Within OFR2, hexagonal Fe₃Sn [P6₃/mmc] is found to have a volumetric mass density of 8.74 g/cm³ and a DOS at the Fermi level of 0.51 per eV per atom.

a tetragonal InPb₂Bi(111) slab [P4/mmm] was studied in r2SCAN+rVV10, where its workfunction equals 4.03 eV.